Computed values

Ru_Ni at the (111) twin boundary of MnP-type NiSi (most favorable segregation site, 1 solute per 1.14 nm²) was studied in r2SCAN meta-GGA, where its nearest Si neighbor distance of the Ru solute equals 2.40 Å, its nearest Ni neighbor distance of the Ru solute equals 2.77 Å, its q_Bader of the Ru solute equals -0.73 e and its site volume of the Ru solute from Voronoi tessellation equals 13.4 Å³.